First-principles data

formula & symmetry & case & functional & remark & surface energy σ [J/m²] \\
\hline
BaGaN(110) surface & #12 & - & r2SCAN & - & 0.76 \\
GaPSr(101) surface & #62 & - & r2SCAN & - & 0.73 \\
AlBiO3(010) surface & #54 & - & r2SCAN & - & 0.60 \\
Al2Mg2S3Te2(0001) surface & #164 & - & r²SCAN+rVV10 & - & 0.12 \\
Co5Ir3(20-1) surface & #15 & - & r2SCAN & - & 2.20 \\
O48Pb15RuZr16(111) surface & #1 & - & r2SCAN & perhaps lowered by a distortion & 0.84 \\
MoO24Sc7Y8(010) surface & #2 & - & r2SCAN & may be polar & 1.65 \\
Hg2CdTe3 & Cc & (22-1) surface & r²SCAN+rVV10 & - & 0.34 \\